With r²SCAN+SOC, we obtain for LiBeAs (P4/nmm) an intrinsic carrier conc. (T = 900 K) of 1.6e+16 per cm³.

Calculations on GdAl3 (R-3m) with PBEsol yield an intrinsic resistivity at 300 K of 21.0 micro-ohm cm.